Within Boltzmann equation in r2SCAN, alpha-PbO2-type tin(IV) oxide (Pbcn, No. 60) (temperature: 300) is found to have a mean lattice thermal conductivity in r2SCAN at 300 K of 28.0 W/(m K), a lattice thermal conductivity in its worst direction at 300 K by the Boltzmann equation in r2SCAN of 25.18 W/(m K), a ratio of the best direction's lattice thermal conductivity to the worst's at 300 K by the Boltzmann equation in r2SCAN of 1.24, a mean width of the phonons, as a share of their frequency, at 300 K by the Boltzmann equation in r2SCAN of 0.70 % and a share of the lattice thermal conductivity that is tunnelling between modes at 300 K by the Boltzmann equation in r2SCAN of 1.00 %. Experimentally, SnO2 (P42/mnm) has a thermal conductivity of 0.295 W/(cm K), or 29.5 W/(m K) (ceramic, 314.6 K, 98 wt% SnO2, bulk density 6.62 g/cm3).
BeSiB2As4 (I-4) (temperature: 300) was studied in Boltzmann equation in r2SCAN, where its mean lattice thermal conductivity in r2SCAN at 300 K equals 156.6 W/(m K), its lattice thermal conductivity in its worst direction at 300 K by the Boltzmann equation in r2SCAN equals 140.96 W/(m K), its ratio of the best direction's lattice thermal conductivity to the worst's at 300 K by the Boltzmann equation in r2SCAN equals 1.17, its mean width of the phonons, as a share of their frequency, at 300 K by the Boltzmann equation in r2SCAN equals 0.14 % and its share of the lattice thermal conductivity that is tunnelling between modes at 300 K by the Boltzmann equation in r2SCAN equals 0.04 %.
Within Boltzmann equation in r2SCAN, TmYO2(O2) (Cm) (temperature: 300) is found to have a mean lattice thermal conductivity in r2SCAN at 300 K of 15.5 W/(m K), a lattice thermal conductivity in its worst direction at 300 K by the Boltzmann equation in r2SCAN of 12.78 W/(m K), a ratio of the best direction's lattice thermal conductivity to the worst's at 300 K by the Boltzmann equation in r2SCAN of 1.36, a mean width of the phonons, as a share of their frequency, at 300 K by the Boltzmann equation in r2SCAN of 1.26 % and a share of the lattice thermal conductivity that is tunnelling between modes at 300 K by the Boltzmann equation in r2SCAN of 1.02 %.
Within Boltzmann equation in r2SCAN, K3NiH4Br (P4/nmm) (temperature: 300) is found to have a mean lattice thermal conductivity in r2SCAN at 300 K of 1.3 W/(m K), a lattice thermal conductivity in its worst direction at 300 K by the Boltzmann equation in r2SCAN of 0.97 W/(m K), a ratio of the best direction's lattice thermal conductivity to the worst's at 300 K by the Boltzmann equation in r2SCAN of 1.50, a mean width of the phonons, as a share of their frequency, at 300 K by the Boltzmann equation in r2SCAN of 6.60 % and a share of the lattice thermal conductivity that is tunnelling between modes at 300 K by the Boltzmann equation in r2SCAN of 19.00 %.
Within Boltzmann equation in r2SCAN, orthorhombic SrBaGe (Pnma, No. 62) (temperature: 300) is found to have a mean lattice thermal conductivity in r2SCAN at 300 K of 0.98 W/(m K), a lattice thermal conductivity in its worst direction at 300 K by the Boltzmann equation in r2SCAN of 0.84 W/(m K), a ratio of the best direction's lattice thermal conductivity to the worst's at 300 K by the Boltzmann equation in r2SCAN of 1.28, a mean width of the phonons, as a share of their frequency, at 300 K by the Boltzmann equation in r2SCAN of 2.52 % and a share of the lattice thermal conductivity that is tunnelling between modes at 300 K by the Boltzmann equation in r2SCAN of 15.09 %.
Within Boltzmann equation in r2SCAN, cubic copper tantalum telluride (P-43m, No. 215) (temperature: 300) is found to have a mean lattice thermal conductivity in r2SCAN at 300 K of 4.4 W/(m K), a lattice thermal conductivity in its worst direction at 300 K by the Boltzmann equation in r2SCAN of 4.43 W/(m K), a ratio of the best direction's lattice thermal conductivity to the worst's at 300 K by the Boltzmann equation in r2SCAN of 1.00, a mean width of the phonons, as a share of their frequency, at 300 K by the Boltzmann equation in r2SCAN of 1.27 % and a share of the lattice thermal conductivity that is tunnelling between modes at 300 K by the Boltzmann equation in r2SCAN of 0.98 %.
Within Boltzmann equation in r2SCAN, Cs4Zn7Sn6Sb10 (R3c) (temperature: 300) is found to have a mean lattice thermal conductivity in r2SCAN at 300 K of 1.21 W/(m K), a lattice thermal conductivity in its worst direction at 300 K by the Boltzmann equation in r2SCAN of 1.20 W/(m K), a ratio of the best direction's lattice thermal conductivity to the worst's at 300 K by the Boltzmann equation in r2SCAN of 1.04, a mean width of the phonons, as a share of their frequency, at 300 K by the Boltzmann equation in r2SCAN of 1.20 % and a share of the lattice thermal conductivity that is tunnelling between modes at 300 K by the Boltzmann equation in r2SCAN of 10.00 %.
monoclinic Sn$_{7}$ZrO$_{16}$ (P2/m, No. 10) (temperature: 300) was studied in Boltzmann equation in r2SCAN, where its mean lattice thermal conductivity in r2SCAN at 300 K equals 31.4 W/(m K), its lattice thermal conductivity in its worst direction at 300 K by the Boltzmann equation in r2SCAN equals 26.23 W/(m K), its ratio of the best direction's lattice thermal conductivity to the worst's at 300 K by the Boltzmann equation in r2SCAN equals 1.56 and its mean width of the phonons, as a share of their frequency, at 300 K by the Boltzmann equation in r2SCAN equals 0.84 %.
orthorhombic SnRb$_{4}$O$_{4}$ (P2$_{1}$2$_{1}$2$_{1}$, No. 19) (temperature: 300) was studied in Boltzmann equation in r2SCAN, where its mean lattice thermal conductivity in r2SCAN at 300 K equals 0.49 W/(m K), its lattice thermal conductivity in its worst direction at 300 K by the Boltzmann equation in r2SCAN equals 0.47 W/(m K), its ratio of the best direction's lattice thermal conductivity to the worst's at 300 K by the Boltzmann equation in r2SCAN equals 1.12, its mean width of the phonons, as a share of their frequency, at 300 K by the Boltzmann equation in r2SCAN equals 7.80 % and its share of the lattice thermal conductivity that is tunnelling between modes at 300 K by the Boltzmann equation in r2SCAN equals 60.00 %.
Within Boltzmann equation in r2SCAN, cubic BiNiLa (F-43m, No. 216) (temperature: 300) is found to have a mean lattice thermal conductivity in r2SCAN at 300 K of 3.4 W/(m K), a lattice thermal conductivity in its worst direction at 300 K by the Boltzmann equation in r2SCAN of 3.40 W/(m K), a ratio of the best direction's lattice thermal conductivity to the worst's at 300 K by the Boltzmann equation in r2SCAN of 1.00, a mean width of the phonons, as a share of their frequency, at 300 K by the Boltzmann equation in r2SCAN of 2.00 % and a share of the lattice thermal conductivity that is tunnelling between modes at 300 K by the Boltzmann equation in r2SCAN of 3.01 %.
trigonal V$_{4}$Ta$_{2}$O$_{9}$ (P-3c1, No. 165) (temperature: 300) was studied in Boltzmann equation in r2SCAN (remark: without scattering by spins), where its mean lattice thermal conductivity in r2SCAN at 300 K equals 12.3 W/(m K), its lattice thermal conductivity in its worst direction at 300 K by the Boltzmann equation in r2SCAN equals 11.71 W/(m K) and its ratio of the best direction's lattice thermal conductivity to the worst's at 300 K by the Boltzmann equation in r2SCAN equals 1.15.
NdGd₃Ge₄O₁₄ (R-3m) (temperature: 300) was studied in Boltzmann equation in r2SCAN (remark: without scattering by spins), where its mean lattice thermal conductivity in r2SCAN at 300 K equals 4.4 W/(m K), its lattice thermal conductivity in its worst direction at 300 K by the Boltzmann equation in r2SCAN equals 4.24 W/(m K) and its ratio of the best direction's lattice thermal conductivity to the worst's at 300 K by the Boltzmann equation in r2SCAN equals 1.12.
Within Boltzmann equation in r2SCAN, orthorhombic BeSiP$_{2}$ (Pmc2$_{1}$, No. 26) (temperature: 300) is found to have a mean lattice thermal conductivity in r2SCAN at 300 K of 111.0 W/(m K), a lattice thermal conductivity in its worst direction at 300 K by the Boltzmann equation in r2SCAN of 97.81 W/(m K), a ratio of the best direction's lattice thermal conductivity to the worst's at 300 K by the Boltzmann equation in r2SCAN of 1.39, a mean width of the phonons, as a share of their frequency, at 300 K by the Boltzmann equation in r2SCAN of 0.25 % and a share of the lattice thermal conductivity that is tunnelling between modes at 300 K by the Boltzmann equation in r2SCAN of 0.04 %.
cubic Mg$_{3}$CaO$_{4}$ (Pm-3m, No. 221) (temperature: 300) was studied in Boltzmann equation in r2SCAN, where its mean lattice thermal conductivity in r2SCAN at 300 K equals 13.1 W/(m K), its lattice thermal conductivity in its worst direction at 300 K by the Boltzmann equation in r2SCAN equals 13.06 W/(m K), its ratio of the best direction's lattice thermal conductivity to the worst's at 300 K by the Boltzmann equation in r2SCAN equals 1.00, its mean width of the phonons, as a share of their frequency, at 300 K by the Boltzmann equation in r2SCAN equals 3.80 % and its share of the lattice thermal conductivity that is tunnelling between modes at 300 K by the Boltzmann equation in r2SCAN equals 5.00 %.
Within Boltzmann equation in r2SCAN, trigonal GaSiCN (P3m1, No. 156) (temperature: 300) is found to have a mean lattice thermal conductivity in r2SCAN at 300 K of 199.3 W/(m K), a lattice thermal conductivity in its worst direction at 300 K by the Boltzmann equation in r2SCAN of 172.23 W/(m K), a ratio of the best direction's lattice thermal conductivity to the worst's at 300 K by the Boltzmann equation in r2SCAN of 1.24, a mean width of the phonons, as a share of their frequency, at 300 K by the Boltzmann equation in r2SCAN of 0.26 % and a share of the lattice thermal conductivity that is tunnelling between modes at 300 K by the Boltzmann equation in r2SCAN of 0.02 %.
Within Boltzmann equation in r2SCAN, orthorhombic Be$_{7}$ZnO$_{8}$ (Cmc2$_{1}$, No. 36) (temperature: 300) is found to have a mean lattice thermal conductivity in r2SCAN at 300 K of 40.4 W/(m K), a lattice thermal conductivity in its worst direction at 300 K by the Boltzmann equation in r2SCAN of 29.85 W/(m K), a ratio of the best direction's lattice thermal conductivity to the worst's at 300 K by the Boltzmann equation in r2SCAN of 1.99, a mean width of the phonons, as a share of their frequency, at 300 K by the Boltzmann equation in r2SCAN of 0.39 % and a share of the lattice thermal conductivity that is tunnelling between modes at 300 K by the Boltzmann equation in r2SCAN of 2.35 %.